Relaxed structures from a DFT study of the gas-phase abstraction MoO2F2 + SiCl3 → MoO2F + SiCl3F

They can include metastable forms and fragments. Learned potentials proposed many of the starting structures.

The products' complex (3 Cl, 2 F, 1 Mo, 2 O and 1 Si atoms, doublet), relaxed in ωB97X-D3(BJ):
9
pbc="F F F"
Mo -0.445 -1.285 -1.218
F 1.408 0.23 1.92
F 0.599 -1.228 -2.803
O 0.082 -2.319 0
O -2.104 -1.312 -1.493
Cl 0.772 3.086 1.681
Si 0.397 1.185 1.196
Cl -1.489 0.65 1.551
Cl 0.779 0.994 -0.835

The reactants' complex (3 Cl, 2 F, 1 Mo, 2 O and 1 Si atoms, doublet), relaxed in ωB97X-D3(BJ):
9
pbc="F F F"
Mo -0.919 -0.355 -0.983
F -1.51 1.257 -0.243
F -2.297 -0.55 -2.205
O 0.537 -0.31 -1.802
O -0.899 -1.679 0.037
Cl -0.018 0.401 2.734
Si 0.978 0.3 0.988
Cl 1.756 2.082 0.469
Cl 2.371 -1.146 1.005
